Computed values

crystal & symmetry & functional & result \\
\hline
TiCo2Ga5 & I4/mmm & r2SCAN & atomic volume 14 A^3/atom \\
SrCu2Zn & Pmmn & r2SCAN & ρλ product along the least favorable axis 37.1 ×10⁻¹⁶ Ω m² \\
intermetallic Co₂NiZn & P4mm & r2SCAN & atomic volume 11 A^3/atom \\
HfRh & Pm-3m & r2SCAN & interband part of Im ε(ω) at a photon energy of 3 eV 7.7; interband part of Im ε(ω) at a photon energy of 5 eV 13 \\